Calculated properties

formula; symmetry; theory; average volume per atom [Å^3/atom]
YCu4Al8; I4/mmm; r2SCAN; 15.0
Rb2Ca3Si4Te4O24; R-3; r²SCAN+rVV10; 12.4
Li5Mn6O16; R32; r2SCAN; 9.8
CaNi3O7; R-3; r²SCANh; 11.1